First-principles data

Within the Boltzmann equation for a metal (r2SCAN, scaled by Ziman's formula, with PBEsol's spin-orbit correction), the lutetium zirconium nitride Lu$_{2}$ZrN$_{3}$ (I4/mmm) (spin-orbit: if heavy) is found to have a Ziman resistivity ρ$_{e}$-ph at T = 77 K (r²SCAN plus SOC correction, if any) of 1.16 micro-ohm cm.

TaNbMo2 (Fm-3m) (spin-orbit: if heavy) was studied in the Boltzmann equation for a metal (r2SCAN, scaled by Ziman's formula, with PBEsol's spin-orbit correction), where its Ziman resistivity ρ$_{e}$-ph at T = 77 K (r²SCAN plus SOC correction, if any) equals 0.58 micro-ohm cm.